Simulation summary

| crystal | symmetry | case | functional | remark | electron effective mass m* [m0] |
|---|---|---|---|---|---|
| AlSc4N5 | R-3m, no. 166 | - | DFT-r2SCAN | - | 0.29 |
| InAl5As5Sb | Cm | - | AM05 | doubtful | 0.11 |
| RbKZnSe | F-43m, no. 216 | - | MS-B86bl | - | 0.49 |
| Be2HgSSe2 | Cmc21 | - | DFT-PBEsol | - | 0.24 |
| Rb2Pt3S4 | Fmmm, no. 69 | -3% (001) biaxial strain, out-of-plane dimension fixed | DFT-PBEsol | - | 0.80 |
| ilmenite-type ZnSnO3 | R-3 | -2% uniaxial strain along [0001] | PBEsol+D3 | - | 0.18 |
| SnSiN2 | Ima2, no. 46 | - | DFT-PBEsol | - | 0.31 |
| CuPS3 | P42/mnm, no. 136 | - | DFT-PBEsol | - | 1.83 |